compound & case & functional & remark & result \\
\hline
the gas-phase reaction HfCl3(NEt2) → HfCl3(NHEt) + C2H4 & - & CCSD(T)//PBE0-D3(BJ) & not checked against measurements & activation enthalpy at 298 K (one step) 326.3 kJ/mol \\
the gas-phase abstraction Ni(tmeda)Cl2 + CH3 → Ni(CH3N(CH3)CH2CHN(CH3)CH3)Cl2 + CH4 & tmeda: tetramethylethylenediamine & PBE0-D3(BJ)//ωB97X-D3(BJ) & the same calculation in ωB97M-V missed its lab check on activation energies; spin-contaminated & activation enthalpy at 298 K (from separated reactants, doublet path) 26.0 kJ/mol \\
gas-phase reaction GaH3 + NH3 → GaH2(NH2) + H2 & - & ωB97M-V//PBE0-D3(BJ) & not checked against measurements; the barrier from the reactants' complex may be much higher & activation enthalpy at 298 K (one step, from separated reactants) 66.0 kJ/mol; Gibbs energy of activation at 298 K and 1 bar (one step, from separated reactants) 106 kJ/mol; Gibbs energy of activation at 500 K and 1 bar (one step, from separated reactants) 133 kJ/mol; Gibbs energy of activation at 700 K and 1 bar (one step, from separated reactants) 159 kJ/mol \\
gas-phase ligand exchange via proton transfer TaF$_5$ + HN(CH$_3$)$_2$ → Ta(N(CH$_3$)$_2$)F$_4$ + HF & - & ωB97M-V//ωB97X-D3(BJ) & this method missed its lab check on activation energies; the saddle lies below the separated products & activation enthalpy at 298 K (from separated reactants, singlet path) 38.3 kJ/mol \\
bimolecular gas-phase abstraction step H + MoI$_4$ → MoI$_3$ + HI & - & PBE0-D3(BJ)//ωB97X-D3(BJ) & the same calculation in ωB97M-V missed its lab check on activation energies; a lower saddle may exist & activation enthalpy at 298 K (from separated reactants, quartet path) -61.1 kJ/mol \\
the gas-phase ligand exchange BCl3 + SiH2I2 → BCl2I + SiH2ClI & - & CCSD(T)//ωB97X-D3(BJ) & not checked against measurements; its basis overbinds saddles with such heavy atoms, so the barrier is probably too low & activation enthalpy at 298 K (from separated reactants, singlet path) 121.7 kJ/mol \\
gas-phase silylation Co(acac)2 + SiH4 → Co(SiH3)(acac) + Hacac & Hacac: acetylacetone (enol), acac: acetylacetonate & ωB97M-V//ωB97X-D3(BJ) & not checked against measurements; the saddle lies below the separated products & activation enthalpy at 298 K (from separated reactants, quartet path) 160.9 kJ/mol \\
gas-phase reaction TaCl5 + H2O → TaCl4(OH) + HCl & - & CCSD(T)//PBE0-D3(BJ) & not checked against measurements; the barrier from the reactants' complex may be much higher & activation enthalpy at 298 K (one step, from separated reactants) 6.6 kJ/mol \\
gas-phase reaction TeH(nPr) → Te + C3H8 & - & PBE0-D3(BJ) & not checked against measurements; the products need a change of spin & activation enthalpy at 298 K (one step) 155.4 kJ/mol; activation entropy at 298 K and 1 bar (one step) 0 J/(mol K) \\
gas-phase silylation Ru(acac)2(CO)2 + SiH4 → Ru(SiH3)(acac)(CO)2 + Hacac & Hacac: acetylacetone (enol), acac: acetylacetonate & PBE0-D3(BJ)//ωB97X-D3(BJ) & not checked against measurements; part of the path wasn't followed, so the barrier may be higher & activation enthalpy at 298 K (from separated reactants, singlet path) 75.4 kJ/mol \\
gas-phase reaction Zr(tBu)(OMe)3 → ZrH(OMe)3 + Me2C=CH2 & - & ωB97M-V//PBE0-D3(BJ) & not checked against measurements & activation enthalpy at 298 K (one step) 137.0 kJ/mol; Gibbs energy of activation at 298 K and 1 bar (one step) 139 kJ/mol; Gibbs energy of activation at 500 K and 1 bar (one step) 139 kJ/mol; Gibbs energy of activation at 700 K and 1 bar (one step) 139 kJ/mol \\
gas-phase reaction Zr(NHMe)(NMe2)3 → ZrH(NMe2)3 + HN=CH2 & - & ωB97M-V//PBE0-D3(BJ) & not checked against measurements; the saddle lies below the separated products & activation enthalpy at 298 K (one step) 169.8 kJ/mol; Gibbs energy of activation at 298 K and 1 bar (one step) 176 kJ/mol; Gibbs energy of activation at 500 K and 1 bar (one step) 178 kJ/mol; Gibbs energy of activation at 700 K and 1 bar (one step) 181 kJ/mol \\
gas-phase reaction Ru(C2H5)Cp(CO) + Si(OH)(NH2)3 → RuH(OSi(NH2)3)(C2H5)Cp(CO) & second reactant: a molecular model of a silanol on nitride; surface modeled: silicon nitride & PW6B95-D3(BJ)//ωB97X-D3(BJ) & not checked against measurements & activation enthalpy at 298 K (from separated reactants, singlet path) 87.7 kJ/mol \\
the gas-phase reaction ZrCl3(NHMe) → ZrHCl3 + HN=CH2 & - & CCSD(T)//PBE0-D3(BJ) & not checked against measurements; the saddle lies below the separated products & activation enthalpy at 298 K (one step) 181.8 kJ/mol \\
gas-phase reaction ZnCl(O2CH) → ZnHCl + CO2 & - & ωB97M-V//PBE0-D3(BJ) in PySCF & not checked against measurements & activation enthalpy at 298 K (one step) 150.9 kJ/mol \\
exchange reaction TiI4(g) + SiH2Cl2(g) → TiHI3(g) + SiHCl2I(g) & - & CCSD(T)//ωB97X-D3(BJ) & not checked against measurements; its basis overbinds saddles with such heavy atoms, so the barrier is probably too low & activation enthalpy at 298 K (from separated reactants, singlet path) 107.5 kJ/mol \\